First-principles data

Within r²SCAN+rVV10, CH2F2 on the bare ruthenium (0001) surface (0.99 intact molecules per nm²) is found to have a d_min(F_ads-Ru_surf) of 2.72 angstrom, a largest C-F bond length change, adsorbed minus free molecule of 0.009 angstrom and a largest C-H bond length change, adsorbed minus free molecule of -0.003 angstrom.
SF4 on clean RuAl(110) (1.00 intact molecules per nm²) was studied in r²SCAN+rVV10 (remark: at best metastable, as a reacted form is lower in r2SCAN+rVV10), where its d_min(F_ads-Ru_surf) equals 2.51 angstrom and its largest S-F bond length change, adsorbed minus free molecule equals 0.058 angstrom.
HF on clean RuO2(110) (coverage 0.85 per nm², reacted: split into F (on Ru) and H (on O), 1 F-H bond opened) was studied in rev-vdW-DF2, where its d_min(F_ads-Ru_surf) equals 1.95 angstrom.